DFT results

At the EAM (force field) level, Cu$_{5}$Pt$_{4}$Co$_{3}$ (space group P3m1) (uniaxial strain ε = -1.5% along [11-20]) shows an atomic volume of 13 A^3/atom.